First-principles data

AlSb, H interstitial (H_i), defects of charge -1 at 1×10²⁰ cm⁻³, 300 K, single-mode relaxation time approximation, no scattering by free electrons or holes
functional: HSE06 (partly with r2SCAN force constants) + T-matrix and Boltzmann transport
remark: the same calculation in r2SCAN missed its lab check on dopants that give free carriers; the defect's scattering is probably a little low; rough, as an atom is too loosely held to be harmonic
phonon frequency (below which 50% of the heat is carried): 1.1 THz
phonon mean free path (below which 50% of the heat is carried): 630 nm

Ge, Br at a substitutional site (BrGe), defects of charge +1 at 1×10²⁰ cm⁻³, 300 K, single-mode relaxation time approximation, no scattering by free electrons or holes
functional: r2SCAN + T-matrix and Boltzmann transport
remark: this method missed its lab check on dopants that give free carriers; rough, as its electronic state depends on the k-points; rough, as an atom is too loosely held to be harmonic
phonon frequency (below which 50% of the heat is carried): 0.93 THz
phonon mean free path (below which 50% of the heat is carried): 750 nm

3C-SiC in F-43m, K on C's site, charge +3, no free-carrier scattering, 1e20 defects/cm³, 300 K, relaxation-time approximation
functional: r2SCAN + T-matrix and Boltzmann transport
remark: this method missed its lab check on dopants that give free carriers; the defect's scattering is probably a little low; may not be converged in the phonon mesh
phonon frequency (below which 50% of the heat is carried): 2.1 THz
phonon mean free path (below which 50% of the heat is carried): 1800 nm

AlN, H interstitial (H_i), defects of charge -1 at 1×10²⁰ cm⁻³, 300 K, single-mode relaxation time approximation, no scattering by free electrons or holes
functional: r2SCAN + T-matrix and Boltzmann transport
remark: this method missed its lab check on dopants that give free carriers; the defect's scattering is probably a little low
phonon frequency (below which 50% of the heat is carried): 4.5 THz
phonon mean free path (below which 50% of the heat is carried): 370 nm

rutile GeO2, substitutional As impurity at the Ge site (AsGe), defects of charge +1 at 1×10²⁰ cm⁻³, 300 K, single-mode relaxation time approximation, no scattering by free electrons or holes
functional: r2SCAN + T-matrix and Boltzmann transport
remark: this method missed its lab check on dopants that give free carriers; the defect's scattering is probably a little low; the change in the bonds probably reaches beyond the atoms calculated
phonon frequency (below which 50% of the heat is carried): 4.0 THz
phonon mean free path (below which 50% of the heat is carried): 73 nm

GaAs, substitutional Ta impurity at the Ga site (TaGa), neutral charge state, spin moment 2 μ_B, defect density 1×10²⁰ cm⁻³, within the RTA at 300 K
functional: HSE06 (partly with r2SCAN force constants) + T-matrix and Boltzmann transport
remark: the same calculation in r2SCAN missed its lab check; leaves out scattering by the defect's spin or reorientation; from a small supercell, whose images affect the defect strongly
phonon frequency (below which 50% of the heat is carried): 1.5 THz
phonon mean free path (below which 50% of the heat is carried): 120 nm

m-HfO2, substitutional Si impurity at the Hf site (SiHf), 1 x 10^20 uncharged defects per cm³ at 300 K, silicon relaxed away from the ideal site, within the RTA
functional: HSE06 (partly with r2SCAN force constants) + T-matrix and Boltzmann transport
remark: the same calculation in r2SCAN missed its lab check; the host's anharmonic force constants fit less well than usual
phonon frequency (below which 50% of the heat is carried): 2.0 THz
phonon mean free path (below which 50% of the heat is carried): 35 nm

GaN, substitutional Gd impurity at the Ga site (GdGa), defect charge q = 0, n_def = 1 × 10^20 cm^-3, T = 300 K, RTA solution
functional: r2SCAN + T-matrix and Boltzmann transport
remark: this method missed its lab check
phonon frequency (below which 50% of the heat is carried): 3.6 THz
phonon mean free path (below which 50% of the heat is carried): 140 nm

beta-Si3N4, substitutional Hf impurity at the Si site (HfSi), defect charge q = 0, n_def = 1 × 10^20 cm^-3, T = 300 K, RTA solution
functional: r2SCAN + T-matrix and Boltzmann transport
remark: this method missed its lab check; this method makes the pure crystal's conductivity far too high
phonon frequency (below which 50% of the heat is carried): 5.7 THz
phonon mean free path (below which 50% of the heat is carried): 37 nm

zinc-blende BP, substitutional C impurity at the B site (CB), uncharged, spin moment 1 μ_B per defect, 1e20 defects per cm³, 300 K, single-mode relaxation time approximation
functional: r2SCAN + T-matrix and Boltzmann transport
remark: this method missed its lab check; leaves out scattering by the defect's spin or reorientation; sensitive to a small gap between the defect's levels
phonon frequency (below which 50% of the heat is carried): 5.1 THz
phonon mean free path (below which 50% of the heat is carried): 650 nm

InAs, vacancy on the In sublattice, defects of charge -3 at 1×10²⁰ cm⁻³, 300 K, single-mode relaxation time approximation, no scattering by free electrons or holes
functional: PBEsol (partly with r2SCAN force constants) + T-matrix and Boltzmann transport
remark: the same calculation in r2SCAN missed its lab check on dopants that give free carriers; the defect's scattering is probably a little low; from a small supercell, whose images affect the defect strongly; the host's gap nearly or wholly closes in this functional; a lower structure may have been missed; this charge state may not be the stable one
phonon frequency (below which 50% of the heat is carried): 0.66 THz
phonon mean free path (below which 50% of the heat is carried): 360 nm

corundum-type Ga2O3, Fe interstitial (Fe_i), within the relaxation time approximation at 300 K, 1 × 10^20 defects per cm^3, each with charge +2 and 4 unpaired electrons, no scattering by free carriers
functional: HSE06 (partly with r2SCAN force constants) + T-matrix and Boltzmann transport
remark: the same calculation in r2SCAN missed its lab check on dopants that give free carriers; the defect's scattering is probably a little low; leaves out scattering by the defect's spin or reorientation
phonon frequency (below which 50% of the heat is carried): 2.3 THz
phonon mean free path (below which 50% of the heat is carried): 51 nm

InP, substitutional As impurity at the P site (AsP), defect charge q = 0, n_def = 1 × 10^20 cm^-3, T = 300 K, RTA solution
functional: PBEsol (partly with r2SCAN force constants) + T-matrix and Boltzmann transport
remark: the same calculation in r2SCAN missed its lab check
phonon frequency (below which 50% of the heat is carried): 1.3 THz
phonon mean free path (below which 50% of the heat is carried): 400 nm

cassiterite (SnO2), substitutional P impurity at the Sn site (PSn), defects of charge +1 at 1×10²⁰ cm⁻³, 300 K, single-mode relaxation time approximation, no scattering by free electrons or holes
functional: PBEsol (partly with r2SCAN force constants) + T-matrix and Boltzmann transport
remark: the same calculation in r2SCAN missed its lab check on dopants that give free carriers; the defect's scattering is probably a little low
phonon frequency (below which 50% of the heat is carried): 2.5 THz
phonon mean free path (below which 50% of the heat is carried): 68 nm

MgO in Fm-3m, interstitial As, charge +3, no free-carrier scattering, 1e20 defects/cm³, 300 K, relaxation-time approximation
functional: HSE06 (partly with r2SCAN force constants) + T-matrix and Boltzmann transport
remark: the same calculation in r2SCAN missed its lab check on dopants that give free carriers; the defect's scattering is probably a little low
phonon frequency (below which 50% of the heat is carried): 5.4 THz
phonon mean free path (below which 50% of the heat is carried): 19 nm

monoclinic ZrO2, substitutional C impurity at the Zr site (CZr), 1×10²⁰ cm⁻³ neutral defects, carbon relaxed off-site into a vacancy–interstitial-like configuration, at 300 K in the relaxation time approximation
functional: r2SCAN + T-matrix and Boltzmann transport
remark: this method missed its lab check; the host's anharmonic force constants fit less well than usual
phonon frequency (below which 50% of the heat is carried): 2.6 THz
phonon mean free path (below which 50% of the heat is carried): 20 nm

α-Al2O3 in R-3c, Gd on Al's site, neutral, 1e20 defects/cm³, 300 K, relaxation-time approximation
functional: HSE06 (partly with r2SCAN force constants) + T-matrix and Boltzmann transport
remark: the same calculation in r2SCAN missed its lab check; may not be converged in the phonon mesh
phonon frequency (below which 50% of the heat is carried): 5.3 THz
phonon mean free path (below which 50% of the heat is carried): 28 nm

bixbyite In2O3 in Ia-3, No. 206, substitutional Se impurity at the O site (SeO), defect charge q = 0, n_def = 1 × 10^20 cm^-3, T = 300 K, RTA solution
functional: HSE06 (partly with r2SCAN force constants) + T-matrix and Boltzmann transport
remark: the same calculation in r2SCAN missed its lab check
phonon frequency (below which 50% of the heat is carried): 1.2 THz
phonon mean free path (below which 50% of the heat is carried): 170 nm

zinc-blende GeSi, Li interstitial (Li_i), ordered model, q = +1, n_def = 1×10²⁰ cm⁻³, T = 300 K, BTE-RTA without phonon-carrier scattering
functional: r2SCAN + T-matrix and Boltzmann transport
remark: this method missed its lab check on dopants that give free carriers; the real, disordered material conducts heat much less well
phonon frequency (below which 50% of the heat is carried): 1.9 THz
phonon mean free path (below which 50% of the heat is carried): 1000 nm

diamond (C), Cd at a substitutional site (CdC), defects of charge -2 at 1×10²⁰ cm⁻³, 300 K, single-mode relaxation time approximation, no scattering by free electrons or holes
functional: r2SCAN + T-matrix and Boltzmann transport
remark: this method missed its lab check on dopants that give free carriers
phonon frequency (below which 50% of the heat is carried): 12 THz
phonon mean free path (below which 50% of the heat is carried): 140 nm

InN, substitutional Mg impurity at the In site (MgIn), defects of charge -1 at 1×10²⁰ cm⁻³, 300 K, single-mode relaxation time approximation, no scattering by free electrons or holes
functional: HSE06 (partly with r2SCAN force constants) + T-matrix and Boltzmann transport
remark: the same calculation in r2SCAN missed its lab check on dopants that give free carriers; the defect's scattering is probably a little low
phonon frequency (below which 50% of the heat is carried): 1.7 THz
phonon mean free path (below which 50% of the heat is carried): 460 nm

ZnInGaO4 in R3m, Ge on Ga's site, ordered model, charge +1, no free-carrier scattering, 1e20 defects/cm³, 300 K, relaxation-time approximation
functional: r2SCAN + T-matrix and Boltzmann transport
remark: this method missed its lab check on dopants that give free carriers; the defect's scattering is probably a little low; the real, disordered material conducts heat much less well
phonon frequency (below which 50% of the heat is carried): 1.7 THz
phonon mean free path (below which 50% of the heat is carried): 170 nm

c-BN, substitutional La impurity at the B site (LaB), defect charge q = 0, n_def = 1 × 10^20 cm^-3, T = 300 K, RTA solution
functional: HSE06 (partly with r2SCAN force constants) + T-matrix and Boltzmann transport
remark: the same calculation in r2SCAN missed its lab check; from a small supercell, whose images affect the defect strongly
phonon frequency (below which 50% of the heat is carried): 12 THz
phonon mean free path (below which 50% of the heat is carried): 82 nm

zinc-blende AlAs in F-43m, Ru on Al's site, charge +1, no free-carrier scattering, 1e20 defects/cm³, 300 K, relaxation-time approximation
functional: PBEsol (partly with r2SCAN force constants) + T-matrix and Boltzmann transport
remark: the same calculation in r2SCAN missed its lab check on dopants that give free carriers; the defect's scattering is probably a little low
phonon frequency (below which 50% of the heat is carried): 1.5 THz
phonon mean free path (below which 50% of the heat is carried): 340 nm